Simulation summary

- FePtInO5 [P-1]: r²SCAN+U atomic volume 12.5 A^3/atom
- Cu$_2$MnCr$_2$WSr$_3$ [No. 63]: r²SCAN net spin moment 0.00 Bohr magnetons per atom
- InBi$_2$Te$_3$ [No. 166]: r²SCAN+rVV10 theoretical E$_g$ 0.00 eV
- SbS$_2$F$_6$ [No. 5]: r²SCAN+rVV10 D$_{calc}$ 3.57 g cm⁻³, formation energy ΔE$_{cp}$ relative to the most competing phases 14 meV/atom, crystal binding energy relative to isolated atoms 3.45 eV atom⁻¹
- Ba$_2$Sr$_3$B$_3$O$_9$Cl [No. 20]: r²SCAN shear modulus 21 GPa, E 58 GPa
- TiHfAg$_2$O$_5$ [No. 63]: r²SCAN E$_{form}$ -2.30 eV atom⁻¹
- MnCo$_2$ZnO$_4$ [No. 6]: r²SCAN+U E$_{form}$ -1.53 eV atom⁻¹
- V$_2$NbCrLi$_2$O$_8$ [No. 15]: r²SCAN+U altermagnetic (AM) stabilisation energy ΔE = min(E$_{non}$-AM) − min(E$_{AM}$) -0.1 meV per magnetic atom
- Sc$_2$BiO$_5$ [No. 71]: r²SCAN+rVV10 E$_{form}$ -2.66 eV atom⁻¹
- Fe4CoNiPd2Al8 [I4/mmm], double counting: fixed, bands: pbesol, kelvin: 600: PBEsol+DMFT at 600 K with a fixed double counting, paramagnetic paramagnetic DMFT band gap 0.0 eV, DMFT mass enhancement 2.14, DMFT electronic specific heat coefficient per formula unit 46.6 mJ/(mol K²), largest long-lived local moment along one axis in paramagnetic DMFT 1.01 Bohr magnetons, maximum DMFT instantaneous local moment √⟨m_z²⟩ 1.90 Bohr magnetons
- Sc$_2$Br$_3$ [No. 12]: r²SCAN net spin moment 0.00 Bohr magnetons per atom
- RuLaF$_7$ [No. 13]: r²SCAN+rVV10 E$_{form}$ -3.08 eV atom⁻¹
- Ga$_6$B [No. 221]: r²SCAN E$_{form}$ 0.21 eV atom⁻¹
- PO [P-1]: r²SCAN+rVV10 atomic volume 14.7 A^3/atom
- YCu5S4 [P-1]: r²SCAN+rVV10 atomic volume 16.8 A^3/atom
- B$_{29}$P [No. 1], non-spin-polarized: r²SCAN atomic volume 7.7 A^3/atom
- Cu4Ti3O8 [R-3m], element: Li: the filling of voids (a learned potential's choice of filling) moles of Li atoms taken up per mole of host formula units 1
- Hf$_3$N$_4$ [No. 63]: r²SCAN D$_{calc}$ 11.82 g cm⁻³, crystal binding energy relative to isolated atoms 7.32 eV atom⁻¹ [experiment: Hf3N4 (cubic (c-Hf3N4), I-43d): density = 13.06 g/cm³]
- CoBe [Pm-3m]: r²SCAN shear modulus 119 GPa, E 299 GPa
- AgBI$_4$ [No. 82]: r²SCAN theoretical E$_g$ 3.09 eV
- SnCu$_3$O$_5$ [No. 33]: r²SCAN+U K$_0$ 138 GPa
- MoMnC [Fdd2]: PBEsol E$_{form}$ -0.06 eV atom⁻¹
- La2CoGa6 [Fm-3m], double counting: fixed, bands: r2scan, kelvin: 600: r²SCAN+DMFT at 600 K with a fixed double counting, paramagnetic paramagnetic DMFT band gap 0.0 eV, DMFT mass enhancement 1.16, DMFT electronic specific heat coefficient per formula unit 6.3 mJ/(mol K²), largest long-lived local moment along one axis in paramagnetic DMFT 0.16 Bohr magnetons, maximum DMFT instantaneous local moment √⟨m_z²⟩ 1.41 Bohr magnetons
- NiZnLa$_2$S$_5$ [No. 62]: r²SCAN+rVV10 E$_{form}$ -1.61 eV atom⁻¹